{"compound": "In5N4Sb", "space_group": "R3m", "method": "r²SCAN", "N(E) within ~0.2 eV of E_F [states/eV per atom]": 0.126}